We ran WC on Al3GaO6 (Cm, #8) and found that its alloy formation enthalpy from the C2/m parent compounds Ga2O3 and Al2O3 is 18.16 meV per atom.